DFT results

[DFT-HSE06] a C dangling bond (backed by three Si) near the interface of SiO2 on the polar faces of 4H-SiC, 0.8 Å into the 4H-SiC from interface 2, the C face, (000-1), of 4H-SiC against SiO2, total charge 0, reaction: C• + HF → C-F + H (remark: one path at one site in one model; not checked against measurements): forward barrier = 2.65 eV, reverse barrier = 1.09 eV, reaction energy (final less initial state) = 1.55 eV